Computed values

(110)-oriented Co3CuAl2 surface [P4mm], 5.9 Å thick
functional: PBEsol
surface energy per unit area: 2.1 J/m²

Ba2Al [I4/mmm], neutral Al monovacancy (V_Al), supercell size: 27 atoms, chemical potential limit: Al-rich
functional: r2SCAN
remark: doubtful
E_f: 0.4 eV

Ca2Nb2O7 (calcium pyroniobate) [C2/m]
functional: HSE06
theoretical min. direct gap: 5.880 eV

PrCd2, (10-10) slab, t ≈ 9 Å, outermost Cd atoms replaced with In
functional: PBEsol
D(E) averaged from about 0.2 eV below to about 0.2 eV above E_F: 2.932 states/eV per atom
spin polarization around the Fermi energy: 68.61 %
highest spin magnetic moment among all atomic sites: 2.230 μ_B